Compound  Symmetry  System  Theory  Result  experiment
In3Na5O4  I4/mmm  -  PBE  calculated density 4.090 g/cm^3; mean NN distance 2.292 Å; unit-cell parameter a 6.875 Å; c lattice constant 8.992 Å; average nearest-neighbor distance at the 2-coordinate Na site 2.414 Å  -
Zr4C3N  Pm-3m, #221  -  PBEsol  calculated density 6.883 g/cm^3; mean NN distance 2.322 Å; unit-cell parameter a 4.643 Å; average nearest-neighbor distance at the 6-coordinate Zr site 2.322 Å  -
In5AlAs6  P3m1  -  PBE  calculated density 5.089 g/cm^3; mean NN distance 2.625 Å; unit-cell parameter a 4.322 Å; c lattice constant 21.20 Å; average nearest-neighbor distance at the 4-coordinate As site 2.648 Å  -
Mg2MoP2F  P-6m2  -  PBEsol  calculated density 3.713 g/cm^3; mean NN distance 2.172 Å; unit-cell parameter a 3.385 Å; c lattice constant 10.16 Å; average nearest-neighbor distance at the 6-coordinate P site 2.527 Å  -
ordered Al0.5Ga0.5As  Pm, #6  -  PBEsol  calculated density 4.488 g/cm^3; mean NN distance 2.452 Å; unit-cell parameter a 9.552 Å; cell length b 4.004 Å; c lattice constant 9.552 Å; cell angle beta (conventional cell) 92.86 deg  -
CsCl-type ruthenium monosilicide  Pm-3m, #221  +3% (110) biaxial strain  PBEsol  calculated density 8.416 g/cm^3; mean NN distance 2.503 Å; shortest Ru nearest-neighbour distance 2.503 Å; maximum first-shell bond length around ruthenium 2.596 Å; lattice strain perpendicular to the (110) planes -2.590 %  unstrained RuSi (β, B2, Pm-3m): density = 8.5 g/cm³
ordered Sc0.5Ga0.5N  P4/mmm, #123  -  r2SCAN  calculated density 5.590 g/cm^3; mean NN distance 2.193 Å; unit-cell parameter a 3.102 Å; c lattice constant 4.406 Å; average nearest-neighbor distance at the 6-coordinate Ga site 2.197 Å  -
normal spinel magnesium aluminium oxide  -  -  r2SCAN  calculated density 3.586 g/cm^3; mean NN distance 1.919 Å; unit-cell parameter a 8.078 Å; average nearest-neighbor distance at the 4-coordinate Mg site 1.938 Å  density = 3.55 g/cm³ (spinel, given as specific gravity), a = 8.08 Å (spinel, 299 K, X-ray diffraction)
CSi3O8  C2/m, #12  -  r2SCAN  calculated density 4.079 g/cm^3; mean NN distance 1.654 Å; unit-cell parameter a 8.506 Å; cell length b 5.109 Å; c lattice constant 4.202 Å; cell angle beta (conventional cell) 91.64 deg  -
alpha-cristobalite germanium oxide  -  -  r2SCAN  calculated density 3.948 g/cm^3; mean NN distance 1.749 Å; unit-cell parameter a 4.980 Å; c lattice constant 7.099 Å; closest interatomic contact involving germanium 1.749 Å  a = 4.99, c = 7.06 Å (α-cristobalite type); GeO2 (phase not stated): density = 4.25 g/cm³
ScInO3  R32, #155  -  PBE  calculated density 5.457 g/cm^3; mean NN distance 2.118 Å; unit-cell parameter a 5.465 Å; c lattice constant 14.66 Å; average nearest-neighbor distance at the 6-coordinate Sc site 2.152 Å  -
chalcopyrite zinc silicon diarsenide  -  -  PBEsol  calculated density 4.721 g/cm^3; mean NN distance 2.388 Å; unit-cell parameter a 5.596 Å; c lattice constant 10.93 Å; average nearest-neighbor distance at the 4-coordinate Si site 2.371 Å  density = 4.72 g/cm³ (chalcopyrite, 298 K, X-ray), a = 5.606 Å
Zn2TiSnO6  R3  -  PBEsol  calculated density 6.003 g/cm^3; mean NN distance 1.961 Å; unit-cell parameter a 5.199 Å; average nearest-neighbor distance at the 6-coordinate Zn site 2.141 Å  -
Al2LuLaO6  P4/mmm, #123  -  PBE  calculated density 7.336 g/cm^3; mean NN distance 2.023 Å; unit-cell parameter a 5.304 Å; c lattice constant 3.733 Å; average nearest-neighbor distance at the 12-coordinate Lu site 2.625 Å  -
W3Ni2Al4  C222  -  PBEsol  calculated density 10.21 g/cm^3; mean NN distance 2.530 Å; unit-cell parameter a 4.715 Å; cell length b 8.047 Å; c lattice constant 6.663 Å; average nearest-neighbor distance at the 10-coordinate Ni site 2.640 Å  -
BiCu3  Fm-3m, #225  -  r2SCAN  calculated density 10.41 g/cm^3; mean NN distance 2.746 Å; unit-cell parameter a 6.342 Å; average nearest-neighbor distance at the 8-coordinate Cu site 2.746 Å  -